When the gas-phase reaction BEt2 → BEt + Et is calculated with a collision-limit estimate on CCSD(T)//PBE0-D3(BJ) (remark: not checked against measurements), the log10(k∞,max/s⁻¹) at 200 °C is -12.8, the log10(k∞,max/s⁻¹) at 300 °C is -7.2 and the log10(k∞,max/s⁻¹) at 400 °C is -3.3. We ran rev-vdW-DF2 on the reaction W(Cp)* + H* → W* + CpH* on W(110) (remark: this method puts whole depositions too far uphill) and found that its reaction energy with each species adsorbed separately is 0.55 eV. When the ligand transfer F* + AlCl3 → Cl* + AlFCl2, which hands Cl to a top Al atom (originally bonded to 3 O and 3 F) on fluorinated α-Al2O3(0001), θ(F) = 15.3 nm⁻² (1.37 nm² surface cell) is calculated with RPBE//r2SCAN+rVV10 (remark: not checked against measurements; a surface atom is also pulled from its site), the reaction energy from the separated reactants to the adsorbed products, before desorption is 1.05 eV. We ran ωB97M-V/SMD//B3LYP-D4 on Si–Si bond rupture in aqueous medium with F⁻ as the etching species (silicon represented by the cluster SiH2(OH)–Si(OH)3) (3 extra explicit H2O, [etchant] = 1 M, associative pathway) (remark: this method missed its lab check; the vibrations don't confirm a saddle) and found that its activation free energy from the separated reactants to the first transition state (Si–F bond formation) at 25 °C is 36.9 kJ mol⁻¹. When O vacancy in the vicinity of the a-InGa3Zn2O8/a-Al2O3 interface (6.7 Å into the amorphous InGa3Zn2O8 from interface 2, total charge 0, reaction: the O vacancy + H2 → 2 H on its cations) is calculated with r2SCAN+rVV10 (remark: one path at one site in one model; not checked against measurements), the EIS relative to neutral site + H2(g) is 0.39 eV, the ETS relative to neutral site + H2(g) is 1.53 eV and the energy change from the isolated neutral site and gaseous H2 to the final state is 0.71 eV. When hexafluorobutadiene adsorbed on hydroxylated monoclinic ZrO2(-111), with 4.5 bridging OH per nm² (0.75 intact molecules per nm²) is calculated with rev-vdW-DF2//r2SCAN+rVV10 (remark: not checked against measurements), the electronic adsorption energy ΔE_ads, exothermic negative is -0.96 eV. We ran a collision-limit estimate on CCSD(T)//PBE0-D3(BJ) on the gas-phase reaction GeMeCl3 → GeMeCl2 + Cl (remark: not checked against measurements) and found that its log10(k∞,max/s⁻¹) at 200 °C is -25.7, its log10(k∞,max/s⁻¹) at 300 °C is -18.1 and its log10(k∞,max/s⁻¹) at 400 °C is -12.9. We ran r2SCAN+rVV10 on Fe_S in free-standing monolayer 2H-WS2 (remark: a lower bound, as the guest's own compounds aren't counted; not checked against measurements) and found that its defect formation energy in the neutral charge state, W-rich limit, bulk bcc Fe as the Fe reservoir is 3.08 eV and its defect formation energy in the neutral charge state, S-rich limit, bulk bcc Fe as the Fe reservoir is 4.36 eV. We ran r2SCAN on r2SCAN+rVV10 geometries on a surface C atom (bonded to 3 H, and to C of the adsorbate; 1.6 Å above the adsorbate-free surface's top heavy atom) beside reacted CO2 (turned into C2H3O2 (with CH3 from the slab, on Si)) on α-cristobalite SiO2(101) with 4.9 Si-CH3 per nm² (coverage 0.61 per nm²) (remark: other products may be lower) and found that its ground-state Bader charge of C is 0.12 e and its C Bader charge (core-hole state, incl. hole charge) is -1.12 e. We ran DD-PBE0 on HSE06 geometries on F_i-V_Si in diamond cubic Si (charge -1, spin 1, about C3v symmetry, nucleus: Si with 4 Si at 2.35 to 2.36 Å, 3.89 Å from the atom with the most spin, mean of 3 alike) and found that its integrated spin magnetization in the atom's Voronoi volume is 0.028 electrons. When an isolated system of one neutral beryllium atom and one neutral vanadium atom (lowest electronic state found, head-on collision, vs. center-of-mass energy) is calculated with scalar-relativistic PBE0 (remark: not checked against measurements), the distance of closest approach at 1000 eV is 0.285 Å and the distance of closest approach at 3000 eV is 0.1658 Å. We ran r2SCAN-D4//rev-vdW-DF2 on gaseous Nb4F20 in the saturated vapor over solid Nb4F20 (molecular solid, space group: C2/m, formula units per primitive cell: 1) (remark: the same calculation in rev-vdW-DF2 missed its lab check on differences between like compounds; melting and decomposition are ignored) and found that its mole fraction at the temperature giving a vapor pressure of 1 Torr is 0.94. We ran r2SCAN+rVV10 on vacancy-compensated Y-doped Hf0.5Zr0.5O2 (monoclinic, P21/c) with 6.25% Y on cation sites and 1.56% vacancies on O sites (coherent with the (111) plane of the polar phase at +2% biaxial strain, in its own most stable orientation, one SQS supercell (Hf15Zr15Y2O63)) and found that its ECN(Y) is 6.8, its mean bond distance of Y to its bonded neighbours is 2.263 Å, its ECN(Hf) is 6.6, its mean bond distance of Hf to its bonded neighbours is 2.121 Å, its ECN(Zr) is 6.6 and its mean bond distance of Zr to its bonded neighbours is 2.135 Å. When an O atom (bonded to 1 Ga and 3 Zn; to 1 Ga and 2 Zn without the defect; 2.63 Å from the defect) at interstitial H (charge -1; as H on metal; nearest metals Zn at 1.6 Å, Zn at 1.7 Å, Ga at 2.3 Å, Zn at 2.8 Å and In at 3.1 Å) in amorphous In-Ga-Zn oxide (In:Ga:Zn = 1:3:6) is calculated with LAK on r2SCAN geometries (remark: such values missed their lab check; a learned potential made the glass; usually not the lowest form at this charge), the ¹⁷O quadrupole coupling constant (C_Q) is 4.04 MHz. We ran PBEsol on the Σ9 (110) twist grain boundary in fcc Cu (remark: the same calculation in r2SCAN missed its lab check) and found that its grain boundary formation energy is 1.102 J/m². We ran B2GP-PLYP-D3(BJ)//ωB97X-D3(BJ) on dissociative electron attachment to gas-phase CHF2CHF yielding H⁻ and CHF2CF (parent molecule: 1,2,2-trifluoroethyl radical) (remark: not checked against measurements) and found that its thermochemical threshold Eth(0 K) is 3.63 eV. When the initial uptake of RuO4 after the inhibitor hexafluoroacetylacetone (enol) (100 Pa; a layer with a one-molecule gap in each cell wherever it stays) on bare Cu(111) versus methylated amorphous SiO2 (a model of SiOCH), with 2.8 Si-CH3 and 1.4 OH per nm² (precursor at 10 Pa) is calculated with transition-state theory on optB88-vdW//r2SCAN+rVV10 (no better than guessing on published processes) (remark: r2SCAN+rVV10 missed its lab check on sticking probabilities; first steps on ideal surfaces, not a film's selectivity; one patch of a glass that a learned potential made; the slab may have a lower form; this approach missed its lab check on selectivity; uptake on Cu(111) may be too high; uptake on SiOCH may be too low), the decadic logarithm of the uptake rate ratio r(Cu(111))/r(SiOCH) at 150 °C is 12.0, the decadic logarithm of the uptake rate ratio r(Cu(111))/r(SiOCH) at 250 °C is 10.5 and the decadic logarithm of the uptake rate ratio r(Cu(111))/r(SiOCH) at 350 °C is 9.5. When SiBr(ads) on hex. MoSi2(10-11) (Si-term.) is calculated with rev-vdW-DF2, the shortest Si(adsorbate)–Si(surface) bond length is 2.44 Å, the nearest-neighbour Si_ads–Mo_surf distance is 2.59 Å and the d_Si–Br of the adsorbed species is 2.25 Å. When substitutional N at the O site in a-InGaZnO with In:Ga:Zn = 1:3:2 (in place of an O atom that was bonded to Ga at 1.86 and 1.89 Å and In at 2.19 Å, Fermi level at the bottom of the conduction band, with 1/2 N2 and 1/2 O2 as references) is calculated with HSE06 (relaxed in HSE06) (remark: a learned potential made the glass; not checked against measurements, and a related check on crystals missed; one site in one model), the defect formation energy E^f[X^q] for q = 0 is 5.10 eV and the defect formation energy E^f[X^q] for q = -1 is 3.35 eV. We ran ωB97X-D3(BJ) on gaseous SnCl3(OAc)⁺ (doublet, rearranged, cation of: (acetato)trichlorotin) and found that its shortest Sn–Cl interatomic distance is 2.234 Å and its shortest Sn–O interatomic distance is 2.103 Å. When the reaction Ta(N(CH3)2)3(NH3)* → Ta(N(CH3)2)3(NH2)* + H* on N-terminated ε-TaN(10-11) is calculated with harmonic transition-state theory on optB88-vdW//rev-vdW-DF2 (remark: the same calculation in rev-vdW-DF2 missed its lab check on barriers), the log10 of the rate constant of the forward reaction in s⁻¹ at 200 °C is 9.6, the log10 of the rate constant of the forward reaction in s⁻¹ at 300 °C is 10.2, the log10 of the rate constant of the forward reaction in s⁻¹ at 400 °C is 10.7 and the log10 of the reverse rate constant in s⁻¹ at 300 °C, per site at unit coverages is -5.0. We ran HSE06 on r2SCAN geometries on an In atom (with a share of the trapped electrons; neighbours O at 2.08, 2.18, 2.33 and 2.57 Å; nearest metal Zn at 2.82 Å; 3.64 Å from the defect) at interstitial H (charge -1; as a hydroxyl; nearest metals Zn at 2.4 Å, Zn at 2.4 Å, Zn at 2.5 Å, In at 2.7 Å and In at 3.0 Å) in amorphous In-Zn mixed oxide with a molar In-to-Zn ratio of 1:1 (remark: such values missed their lab check, which had only other elements; a learned potential made the glass; it may ionize in a larger cell; metals trap two of the electrons, and in HSE06 such forms are almost never as stable as charge +1) and found that its indium-115 quadrupolar coupling C_Q is -371 MHz and its EFG tensor asymmetry is 0.58. We ran LDA on wurtzite AlN co-doped with Mg (16.7% of cation sites) and Ti (16.7% of cation sites) ((0001) film, εxx = εyy = -1%, single SQS cell (Al32Mg8Ti8N48), single ferroelectric domain) (remark: not checked against measurements) and found that its e33 is 1.78 C m⁻², its e31 is -0.70 C m⁻², its e15 is -0.34 C m⁻² and its piezoelectric stress constant e31,f of a clamped thin film is -1.54 C m⁻². When the reaction Si-Si + HF → Si-F + H-Si of one molecule with one Si-Si bond in hydrogenated amorphous silicon, with 10% H (modelled as H12Si108) (at one 2.49 Å bond picked for a low transition state, with the attacked Si bonded to 4 Si, and the leaving Si to 4 Si at angles of 82°, 111° and 132° to the bond) is calculated with r2SCAN on r2SCAN+rVV10 geometries (remark: the same calculation in r2SCAN+rVV10 missed its lab check on reaction energies; a learned potential made the glass; some cells of the glass have a lower form), the reaction energy ΔE referenced to the isolated molecule and the bare glass, negative if favorable is -1.54 eV. We ran r2SCAN on (N2)_i in amorphous In–Ga–Zn–O (In:Ga:Zn = 4:1:1) (molecular N2, no metal in the first coordination shell of either N, defect in the 0 state) (remark: a learned potential made the glass) and found that its bond distance R_N–N is 1.097 Å, its largest harmonic vibrational wavenumber with only the defect atoms free to move is 2360 cm⁻¹ and its mean atoms-in-molecules (AIM) charge of that nitrogen is -0.05 e. When Mo(111) with adsorbed cyclo-CCH(O)CCHCHCH is calculated with optB88-vdW//rev-vdW-DF2 (remark: the same calculation in rev-vdW-DF2 missed its lab check), the ΔE_form with H2O, CH4 and H2 gases as the energy reference is 5.01 eV. When Gd-substituted AlN in the layered hexagonal phase, kept flat, with Gd at 16.7% cation-site occupancy (fully relaxed, single Al40Gd8N48 SQS) is calculated with r2SCAN+rVV10, the V/N_cation is 22.17 Å³ and the c/a ratio is 1.284. When an interstitial N2 molecule in amorphous In-Ga-Zn oxide (In:Ga:Zn = 3:2:1) (at a site beside a void where it rests at charge 0 as an N2 molecule, with N bonded to no metal, and N bonded to In at 2.49 Å, Fermi level at the conduction band minimum, against N2 gas) is calculated with HISS (remark: a learned potential made the glass; not checked against measurements; without dispersion; one site in one model), the defect formation energy E^f[X^q] for q = 0 is 1.90 eV. When the gas-phase reaction ZrCp2Cl2 + NH3 → ZrCp2Cl(NH2) + HCl is calculated with ωB97M(2)//PBE0-D3(BJ) (remark: not checked against measurements), the enthalpy of reaction at 298 K is 98.0 kJ mol⁻¹. When 2H-MoSe2 (space group P63/mmc) with P replacing 1.56% of the Se atoms (5.0×10²⁰ cm⁻³) (layered bulk, neutral dopants in a periodic supercell, undoped r2SCAN+rVV10 lattice parameters, without SOC) is calculated with LAK on r2SCAN+rVV10 geometries (remark: the same calculation in HSE06 missed its lab check), the computed doped-minus-undoped band gap difference using the host-like band edges is -0.063 eV. When single-layer WSe2 capped with one MoSSe layer (S-Mo-Se, Se outermost) in AbA-CbC stacking order (stacking listed bottom to top, anions in uppercase, layers strained to a common in-plane lattice constant) is calculated with HSE06-D3(BJ) on r2SCAN+rVV10 geometries (remark: not checked against measurements), the Δφ (electrostatic potential in vacuum, above minus below) is 681.8 mV. When the gas-phase reaction MoCl5 → MoCl4 + Cl is calculated with a collision-limit estimate on CCSD(T)//PBE0-D3(BJ) (remark: not checked against measurements), the log10(k∞,max/s⁻¹) at 200 °C is -2.4, the log10(k∞,max/s⁻¹) at 300 °C is 0.9 and the log10(k∞,max/s⁻¹) at 400 °C is 3.2.